## Ca₆Ag₂P (P2₁/c)
DFT-r2SCAN results
computed energy band gap: 0.0 eV

## SrNi₂Ti₂O₇ (Fmm2)
r2SCAN+U results
computed energy band gap: 3.0 eV

## C₈H₁₀Cu₂I₃NO₂ (P1̄)
DFT-HSE06 results
computed energy band gap: 1.2 eV

## KPdU₂S₄ (Cmcm)
DFT-HSE06 results
computed energy band gap: 0.6 eV